Q: What does rev-vdW-DF2//r2SCAN+rVV10 give for the reaction O-H* + Ru(C6H6)(chd) → O-Ru(C6H6)(chd·H)* (Ru(C6H6)(chd) = (benzene)(1,3-cyclohexadiene)ruthenium) at a full inhibitor layer of acetic acid (bound by AcOH + OH* → C2H3O2* + H2O; 0.7 per nm²) on methylated amorphous SiO2 (a model of SiOCH), with 2.8 Si-CH3 and 1.4 OH per nm² (1.45 nm² cell) (remark: not checked against measurements; a spectator ligand has slipped on or left its metal; from a constrained structure, not a true saddle; one patch of a glass that a learned potential made; the slab may have a lower form)?
A: The transition-state energy relative to the separated reactants is 1.59 eV, the activation barrier from the adsorbed state is 2.13 eV and the shift of the transition-state energy by the inhibitor, inhibited less uninhibited surface, each at its best site is 1.30 eV.